DFT results

formula, case, functional, remark, C-H distance in the transition state (breaking bond) [Å], magnitude of the transition state's imaginary frequency (rigid slab) [cm-1], net Bader charge on the adsorbate in the transition state [e], zero-point correction to the forward barrier [eV]
the reaction CH3CH(CH3)OH* → CH3CH(CH2)OH* + H* on Ru(0001) precovered with 5.9 CH3 per nm², 1.02 nm² cell, rev-vdW-DF2, -, 1.50, 988, -0.15, -0.13
step Mo(C6H6)(CO)3* → Mo(cyclo[CCHCHCHCHCH])(CO)3* + H* on Mo(110) at a C6H6 precoverage of 1.7 × 10¹⁴ cm⁻², surface cell area 1.75 nm², rev-vdW-DF2, "the barrier may be too high, as the path starts above the reactants' lowest state", 1.36, 650, -2.45, -0.17